V_O + H near the interface of a-Al<sub>2</sub>O<sub>3</sub> on a-SiO<sub>2</sub>, 1.7 Å into the amorphous SiO2 from interface 1
functional: r²SCAN
remark: one site in one model; the same calculation in HSE06 missed its lab check
transition level above valence band of amorphous Al2O3 (+1/-1): 4.00 eV

ordered Sc<sub>0.125</sub>Al<sub>0.875</sub>N (Cm), vanadium replacing aluminum, an ordered alloy, on the 2a site with 4 N neighbours at a mean 1.91 Å
functional: r²SCAN
Bader charge of the V atom (defect charge +2): 2.03 e
Bader charge of the V atom (defect charge +1): 1.88 e
Bader charge of the V atom (defect charge 0): 1.68 e
Bader charge of the V atom (defect charge -1): 1.39 e
Bader charge of the V atom (defect charge -2): 1.00 e

interstitial Mo atom in amorphous hydrogenated silicon carbonitride, a-SiCN:H, containing 21 at.% H, charge +3, mean over cells' lowest sites
functional: r²SCAN
remark: the glass is a bond-switching model; the guest binds to a flaw of the glass in some cells
Bader charge of Mo: 1.51 e
net spin moment: 2 μB

OH-terminated amorphous InGaZnO<sub>4</sub> (6.9 OH nm⁻²), reaction O-H* + SnBr4 → O-SnBr3* + HBr (first ligand exchange), 1.16 nm² cell
functional: rev-vdW-DF2//r2SCAN+rVV10
remark: r2SCAN+rVV10 missed its lab check on barriers; a higher saddle may lie on the way; a lower path may exist; no saddle was found; one patch of a glass that a learned potential made; other bonds change too
activation barrier (from the adsorbed state): 1.17 eV
overall barrier (largest rise from any state to a later one, desorption included): 1.17 eV

amorphous In-Ga mixed oxide with a molar In-to-Ga ratio of 1:5, O atom (bonded to 2 In and 1 Ga; to 1 In and 2 Ga without the defect; 2.80 Å from the defect) at an O vacancy holding one H (charge +1; as H on metal; the missing O was bonded to 1 In and 2 Ga; nearest metals Ga at 1.6 Å, In at 2.3 Å, Ga at 2.7 Å, Ga at 2.9 Å and Ga at 3.2 Å)
functional: HSE06 on r2SCAN geometries
remark: such values missed their lab check; a learned potential made the glass; includes a lasting rearrangement of the glass
quadrupole coupling C_Q of ¹⁷O: 4.89 MHz

breaking of the silicon-oxygen (Si-O) bond of Si(CF<sub>3</sub>)(OH)<sub>2</sub>-OSiH<sub>3</sub>, a cluster model of a low-k film or a silane monolayer, by HF in water, 3 further explicit waters, etchant at 1 mol/L, associative path
functional: PBE0-D3(BJ)/SMD//B3LYP-D4
remark: this method missed its lab check; the change with temperature is unreliable
log10 of the Eyring rate per bond in s⁻¹ (80 °C, 1 mol/L of etchant): 6.5

aqueous dissociation ([Sc(C<sub>2</sub>H<sub>7</sub>O<sub>7</sub>P<sub>2</sub>)(H<sub>2</sub>O)<sub>6</sub>]^2+ = [Sc(C<sub>2</sub>H<sub>6</sub>O<sub>7</sub>P<sub>2</sub>)(H<sub>2</sub>O)<sub>5</sub>]^+ + H<sub>2</sub>O + H^+), ligand, in any protonation state: 1-hydroxyethane-1,1-diphosphonate
functional: PBE0-D3(BJ)/SMD//B3LYP-D4 with 12 explicit outer waters
remark: the same calculation in ωB97M-V/SMD missed its lab check; the method's mean absolute error on like measurements is 2.2 log units
pKa at 25 °C: -3.5

reaction Ni(dmap)* → Ni* + dmap* on Al-terminated Ni2Al3(10-11), dmap: 1-dimethylamino-2-propoxide
functional: RPBE//rev-vdW-DF2
remark: an earlier saddle may be higher
activation barrier from the adsorbed reactant: 0.94 eV

rhombohedral LaAlO<sub>3</sub> (R-3c), calcium replacing aluminum, in the growth that favours it most, with chemical potentials relative to the elements of -5.31 eV for Ca and -7.22 eV for Al
functional: r2SCAN with HSE06 band edges + a polaron self-interaction correction
remark: not checked against measurements
formation energy with Fermi level at valence band top (charge 0): 3.67 eV

ordered Mg<sub>0.125</sub>Zn<sub>0.875</sub>Se (F-43m), potassium replacing magnesium, an ordered alloy
functional: DD-RSH-CAM
remark: this method missed its lab check
lowest stable charge: -1 e

amorphous Ru<sub>72</sub>B<sub>28</sub> with one Ru atom replaced by Ti, mean over sites
functional: PBEsol on r2SCAN geometries
remark: the same calculation in r2SCAN missed its lab check; a learned potential made the glass; some hops differ from the host atom's; only 1 site gave a value; sites were chosen for an easy hop of the host's atom
activation energy of the vacancy hop relative to Ru's own (barrier difference less binding): -0.64 eV

monoclinic HfO<sub>2</sub> (P2<sub>1</sub>/c), silicon replacing hafnium paired with silicon replacing hafnium, net spin 0 μB at charge 0 and 1 μB at charge -1
functional: r²SCAN
remark: one charge is never the lowest (negative U); one vibration describes it poorly; the host also self-traps holes; such values missed their lab check
emission width at 0 K (hole capture at charge -1): 0.45 eV

RuSi (Pm-3m), free-standing 3.06 nm thick (100) film, 21 atomic layers, both faces Si-terminated
functional: RPBE on rescaled r2SCAN geometries
remark: not checked against measurements
excess energy over the bulk crystal (0 K, surplus atoms referred to diamond Si): 0.098 eV/atom
excess energy per nominal surface area (0 K, surplus atoms referred to diamond Si): 1.91 J/m²

Hf substituting for one Mo atom at a depth of 1.4 Å in Mo(100)
functional: rev-vdW-DF2
remark: run without spin, though it may be magnetic
height of Hf above the clean surface's top atoms: -1.32 Å
displacement of Hf from the lattice site: 0.12 Å
distance from Hf to the nearest Mo: 2.74 Å
Bader charge of Hf: 0.99 e
largest displacement of a host atom: 0.40 Å

antipolar orthorhombic Pbca ZrO<sub>2</sub> with a gallium cation fraction of 6.25% and a compensating oxygen-vacancy concentration of 1.56% of O sites, clamped to the polar phase's (111) plane at +2% biaxial strain, in its own lowest orientation, one quasi-random Zr30Ga2O63 cell
functional: r2SCAN+rVV10
remark: not checked against measurements
shortest edge of the pseudocubic cell: 5.070 Å
middle edge of the pseudocubic cell: 5.121 Å
longest edge of the pseudocubic cell: 5.279 Å

breaking of the silicon-silicon bond in SiH<sub>2</sub>(SiH<sub>3</sub>)-SiH<sub>3</sub> (a molecular model of silicon) by HF under aqueous conditions, 4 further explicit waters, etchant at 1 mol/L, direct path with no adduct
functional: r2SCAN-D4/SMD//B3LYP-D4
remark: this method missed its lab check; the change with temperature is unreliable
log10 of the Eyring rate per bond in s⁻¹ (80 °C, 1 mol/L of etchant): -4.2

H<sub>3</sub>PO<sub>4</sub> attack on a Ge(OH)<sub>3</sub>-OGe(OH)<sub>3</sub> cluster representing GeO<sub>2</sub> with Ge–O bond rupture in aqueous medium, 6 further explicit waters, etchant at 1 mol/L, associative path
functional: ωB97M-V/C-PCM//B3LYP-D4
remark: this method missed its lab check; the change with temperature is unreliable; B3LYP-D4 and ωB97M-V disagree, so the saddle may be misplaced
log10 of the Eyring rate per bond in s⁻¹ (80 °C, 1 mol/L of etchant): 2.4
log10 of the Eyring rate per bond in s⁻¹ (160 °C, 1 mol/L of etchant): 1.8

ZnO, zinc vacancy paired with indium replacing zinc, net spin 2 μB at charge +1 and 1 μB at charge 0
functional: HSE06 + one-dimensional multiphonon theory
remark: the carrier changes its orbital on the way; such values missed their lab check badly, and real capture can be far faster
direct multiphonon capture cross-section at 300 K (hole capture at charge 0): 1.1e-14 cm²
direct multiphonon capture cross-section at 150 K (hole capture at charge 0): 1.5e-14 cm²
direct multiphonon capture cross-section at 450 K (hole capture at charge 0): 8.5e-15 cm²
direct multiphonon capture coefficient at 300 K (hole capture at charge 0): 9.4e-08 cm³/s
activation energy of the capture cross-section near 300 K (hole capture at charge 0): -0.01 eV

baddeleyite (ZrO<sub>2</sub>), osmium replacing zirconium, charge +3, spin 1/2, about C1 symmetry, nucleus: Zr with 7 O at 2.04 to 2.30 Å, 3.48 Å from the atom with the most spin
functional: HSE
remark: hardly checked against measurements for such a metal; the isotropic part is numerically unsure by about 3 MHz; the isotropic part lacks core polarization
isotropic ⁹¹Zr hyperfine coupling a: -12.0 MHz

zincblende Si<sub>0.5</sub>Ge<sub>0.5</sub>, silicon vacancy paired with tin replacing germanium, an ordered alloy, charge 0, spin 1, about C3v symmetry, nucleus: Ge with 3 Si at 2.40 to 2.45 Å, with the most spin, mean of 3 alike
functional: r2SCAN on HSE06 geometries
remark: the ground state is unsure; probably depends on the cell's size; the isotropic part lacks core polarization
isotropic ⁷³Ge hyperfine coupling a: -46.3 MHz
axial ⁷³Ge hyperfine coupling b (A∥ = a + 2b): -5.90 MHz

initially bare 4H-SiC(11-20), after adsorbing 29.8 H per nm², 1.07 nm² cell
functional: r2SCAN+rVV10
remark: a rebuilt layer, which a real surface needn't reach; this method missed its lab check on level shifts
shift of the vacuum level from the unmodified surface (against the potential deep in the slab): -0.63 eV

a-Si:H with 10 at.% H (H<sub>12</sub>Si<sub>108</sub> model), reaction Si-H + H2S → Si-SH + H2 of one molecule with one Si-H bond, at one 1.49 Å bond picked as typical, with the attacked Si bonded to 1 H and 3 Si, and the leaving H to 1 Si, with the molecule beside it, before it reacts
functional: r2SCAN+rVV10
remark: a learned potential made the glass; other bonds change too
Bader charge of the attacked Si: 0.50 e
Bader charge of the leaving H: -0.61 e
Bader charge of the molecule's S: -0.18 e
Bader charge of the transferred H: 0.08 e

2×1-reconstructed (100) face of germanium with one hydrogen atom chemisorbed on every dimer atom, band of the skeletal bend at N bonded to two C and Ge (mixed with the motion of the slab's own bonds; skeletal bend at Ge bonded to three Ge and N; the lower in wavenumber of 2 such; one mode per cell) at the reacting site after the step Ge-H* + Hf(NEtMe)4 → Ge-NEtMe* + HfH(NEtMe)3, 1.3 nm² cell
functional: rev-vdW-DF2
remark: not checked against measurements; the product may have lower forms
infrared intensity (per cell, field normal to the surface): 0.0 km/mol

dication [Zn(C<sub>6</sub>H<sub>15</sub>NO<sub>3</sub>)(H<sub>2</sub>O)<sub>2</sub>]²⁺ in water, distorted octahedral, singlet, ligand bound by 3 alcohol OH and 1 amine N, protonated at coordinated alcohol O ×3; ligand, in any protonation state: triethanolamine
functional: ωB97M-V/SMD//B3LYP-D4 with no outer waters
Wiberg bond order from Zn to the ligand's amine N: 0.14
Wiberg bond order from Zn to the ligand's alcohol OH: 0.10
lowest Wiberg bond order from Zn to water: 0.11
highest Wiberg bond order from Zn to water: 0.13

β-Si<sub>3</sub>N<sub>4</sub>(0001) surface with 6.0 NH<sub>2</sub>/nm² and 6.0 NH/nm², reaction Al-N-H* + Si2Cl6 → Al-N-Si(SiCl3)Cl2* + HCl (next cycle's ligand exchange; following N-H* + AlMe3 → N-AlMe2* + CH4 and then N-AlMe2* + NH3 → N-AlMe(NH2)* + CH4 and then N-AlMe(NH2)* + NH3 → N-Al(NH2)2* + CH4; the grafted Al is bonded to one N and two NH2 of the surface; SiCl3 = trichlorosilyl), 1.50 nm² cell
functional: r2SCAN+rVV10
length of the new Si-N bond in the product: 1.66 Å

thermal MoBr<sub>4</sub>–NH<sub>3</sub>–H<sub>2</sub> ABC ALD cycle for Mo<sub>2</sub>N on the Mo/N-terminated (001) face of β-Mo<sub>2</sub>N, doses: 10 Pa for 2 s then 100 Pa for 10 s then 100 Pa for 10 s, with 5 s purges
functional: a mean-field microkinetic model on optB88-vdW//rev-vdW-DF2 (worse than guessing on published processes)
remark: this model missed its lab check; the model lacks some of a nitride's states, so a lack of growth may be false; growth from the precursor alone may be false; saturation is unsure, as dense layers rebuild the surface; self-limited growth, off the film's composition
net Mo growth per cycle (300 °C): 0.38 atoms/nm²
net N growth per cycle (300 °C): 0.38 atoms/nm²

gaseous SiMe3(OH), name: hydroxytrimethylsilane
functional: binary-encounter-Bethe (BEB) theory on G0W0 levels//ωB97X-D3(BJ)
remark: not checked against measurements
total electron-impact ionization cross section at 12 eV: 0.252 Å²
total electron-impact ionization cross section at 15 eV: 1.48 Å²
total electron-impact ionization cross section at 20 eV: 4.95 Å²
total electron-impact ionization cross section at 30 eV: 9.91 Å²
total electron-impact ionization cross section at 50 eV: 13.9 Å²
total electron-impact ionization cross section at 70 eV: 14.7 Å²

bare TiN(100), reaction RuO4 → RuO3* + O* (dissociative adsorption), 1.16 nm² cell
functional: rev-vdW-DF2//r2SCAN+rVV10
remark: r2SCAN+rVV10 missed its lab check on barriers; a higher saddle may lie on the way; other bonds change too; the saddle covers only a later part of the step; the saddle covers only part of the step
reverse barrier: 0.77 eV

interfacial diffusion of Si at the Rh(111)/α-quartz SiO<sub>2</sub>(0001) coincidence interface with O termination, matched at 13:4 surface cells, rotated by 13.9°, SiO2 strained by -1.5% and -1.5%
functional: RPBE
remark: the same calculation in r2SCAN missed its lab check; an idealized interface
migration barrier of the pair of substitutional Si and a vacancy on Rh sites (along [-101]): 1.63 eV
migration barrier of the pair of substitutional Si and a vacancy on Rh sites (along [1-21]): 1.63 eV

amorphous In-Ga mixed oxide with a molar In-to-Ga ratio of 1:2, O vacancy (charge +1; the missing O was bonded to 3 Ga; nearest metals Ga at 1.6 Å, Ga at 1.8 Å, Ga at 2.1 Å, In at 3.1 Å and Ga at 3.6 Å)
functional: HSE06 on r2SCAN geometries
remark: not checked against measurements; a learned potential made the glass; it may ionize in a larger cell; this form is never the stable one in HSE06
standard deviation of the whole ESR pattern from In, Ga and H hyperfine splittings: 50.1 mT
standard deviation of the whole ESR pattern from In, Ga and H hyperfine splittings (without the nucleus that adds most): 38.0 mT
participation ratio of the spin (as a share of a cell of about 180 atoms): 0.054

cerium-doped R3m InGaZnO<sub>4</sub> with a dopant concentration of 1.4×10²¹ cm⁻³ (11.1% of the indium sites), crystal with Ga and Zn in separate layers, periodic array of neutral dopants, at the undoped r2SCAN lattice, no spin-orbit coupling
functional: LAK on r2SCAN geometries
remark: not checked against measurements; dopant states pin the Fermi level, so the carrier count is an estimate
mean energy of the lowest majority-spin Ce f level in the conduction band (above the valence band edge): 2.80 eV
bottom of the lowest majority-spin Ce f level in the conduction band (above the valence band edge): 2.78 eV
top of the lowest majority-spin Ce f level in the conduction band (above the valence band edge): 2.80 eV
filling of the lowest majority-spin Ce f level in the conduction band: 82 %
share on Ce of the lowest majority-spin Ce f level in the conduction band: 97 %

Si-Si cleavage reaction between F⁻(aq) and the SiH<sub>2</sub>F-SiH<sub>3</sub> cluster model of silicon, 3 further explicit waters, etchant at 1 mol/L, associative path
functional: ωB97M-V/SMD//B3LYP-D4
remark: this method missed its lab check; rough, as its top isn't a saddle
log10 of the Eyring rate per bond in s⁻¹ (25 °C, 1 mol/L of etchant): 2.6
log10 of the second-order Eyring rate constant per bond in L mol⁻¹ s⁻¹ (25 °C, dilute limit): 3.0